AM05 gives Ta₄Cr₃C₇ (R3, no. 146) (FM configuration) a net spin moment of 0.3 μB/atom.